Simulation summary

1. c-elemental silicon, C–B complex (C_i–B_Si), charge +1, C3v symmetry: RPBE at r2SCAN's lattice (remark: the structure may be metastable in r2SCAN) bond length B-C (at the defect, 64-site cell, one k-point) 1.433 Å